Simulation summary

formula; functional; remark; thermochemical reaction threshold ΔE(0 K) [eV]
the gas-phase dissociative electron attachment e⁻ + Sn(O)Me → SnMe⁻ + O; B2GP-PLYP-D3(BJ)//ωB97X-D3(BJ); not checked against measurements; 2.65
gas-phase dissociative electron attachment e⁻ + SiEt(OMe)2 → SiEt(OMe) + OCH3⁻; CCSD(T)//ωB97X-D3(BJ); not checked against measurements; 1.83
formation of the TeO2⁺/Br⁻ ion pair in electron collisions with free TeO2Br molecules; B2GP-PLYP-D3(BJ)//ωB97X-D3(BJ); not checked against measurements; 8.17
the gas-phase dissociative ionization e⁻ + SiCl2I2 → SiClI2 + Cl⁺ + 2 e⁻; ωB97M-V//ωB97X-D3(BJ); not checked against measurements; 17.46
the gas-phase dissociative ionization e⁻ + Co(MeCp) → Co⁺ + MeCp + 2 e⁻; CCSD(T)//ωB97X-D3(BJ); "not checked against measurements; a large triples correction"; 10.72
gas-phase ion-pair dissociation e⁻ + PH(CF3) → P(CF3)⁺ (rearranged) + H⁻ + e⁻; PBE0-D3(BJ)//ωB97X-D3(BJ); not checked against measurements; 10.81
the gas-phase dissociative electron attachment e⁻ + GeHMe2 → GeHMe⁻ + CH3; r²SCAN-D4//ωB97X-D3(BJ); not checked against measurements; 1.18
gas-phase NH3⁺ formation via e⁻ + TiF3(NH3) → TiF3 + NH3⁺ + 2e⁻; r²SCAN-D4//ωB97X-D3(BJ); not checked against measurements; 10.79